Simulation summary

When Co₂LaB₂ (I4/mmm) (at 12 GPa) is calculated with optB88-vdW, the density of states within about 0.2 eV of the Fermi energy is 0.411 states/eV per atom.
We ran DFT-LDA on MoZrSe₃Te (P3m1) (at 2 GPa) and found that its density of states within about 0.2 eV of the Fermi energy is 0.616 states/eV per atom.
When GaRuSr₂N (P4/mmm) is calculated with HSE, the density of states within about 0.2 eV of the Fermi energy is 0.342 states/eV per atom.
We ran r²SCAN+rVV10 on MnPtNi4 (Cmmm) (+0.75% uniaxial strain along [100]) and found that its density of states within about 0.2 eV of the Fermi energy is 0.723 states/eV per atom, its spin polarization near EF is -49.82 % and its max. atomic spin moment ms is 3.803 Bohr magnetons.
We ran HSE on La₂AsTe (P4/mmm) (on the lattice of La2AsSe) and found that its density of states within about 0.2 eV of the Fermi energy is 0.277 states/eV per atom and its ⟨vF⟩ is 8.960 10⁵ m/s.
When VGe₂ (I4/mmm) (+3.6% shear strain between [001] and [110]) is calculated with HSE, the density of states within about 0.2 eV of the Fermi energy is 0.328 states/eV per atom, the ⟨vF⟩ is 6.328 10⁵ m/s, the energy relative to the unstrained structure is 9.203 meV/atom and the tangential stress is 5.806 GPa.
When Al₃Ti₂ (Fdd2) is calculated with r²SCAN, the density of states within about 0.2 eV of the Fermi energy is 0.528 states/eV per atom.
When Zr₃MgN (Pmmm) (-3.6% biaxial strain in the (100) plane, other dimensions held) is calculated with r²SCAN, the density of states within about 0.2 eV of the Fermi energy is 0.487 states/eV per atom, the energy relative to the unstrained structure is 45.79 meV/atom and the mean biaxial stress (tension positive) is -11.66 GPa.
When Ag2CuGeTe4 (I-42m) is calculated with r²SCAN, the density of states within about 0.2 eV of the Fermi energy is 0.472 states/eV per atom.
When ordered In₀.₅Ga₀.₅As₀.₅Sb₀.₅ (R3m) is calculated with HSE, the density of states within about 0.2 eV of the Fermi energy is 0.044 states/eV per atom.
We ran GGA-PBEsol on HfCoGe2 (P4/nmm) (+4.5% biaxial strain in the (110) plane) and found that its density of states within about 0.2 eV of the Fermi energy is 0.568 states/eV per atom, its energy relative to the unstrained structure is 53.36 meV/atom and its mean biaxial stress (tension positive) is 11.31 GPa.
When AlAgCu₂S₄ (I4̄2m) is calculated with TASK, the density of states within about 0.2 eV of the Fermi energy is 0.730 states/eV per atom.
We ran HSE on Ru3AuAl4 (Pmmm) and found that its density of states within about 0.2 eV of the Fermi energy is 0.155 states/eV per atom.
We ran SOGGA on MoNbTiSi₅ (P4/mmm) (on the lattice of TiNbMoAl5) and found that its density of states within about 0.2 eV of the Fermi energy is 0.982 states/eV per atom.
We ran OFR2 on CuMgBaAs₂ (I4̄m2) and found that its density of states within about 0.2 eV of the Fermi energy is 0.482 states/eV per atom.
When ZnNi₂CaSr (Imm2) is calculated with GGA-PBEsol, the density of states within about 0.2 eV of the Fermi energy is 0.535 states/eV per atom, the Voigt–Reuss–Hill shear modulus is 28.69 GPa, the VRH Young's modulus is 73.78 GPa, the Hill-averaged Poisson ratio is 0.286, the polycrystalline longitudinal elastic wave velocity vl is 4.272 km s⁻¹ and the isotropic aggregate VS is 2.340 km s⁻¹.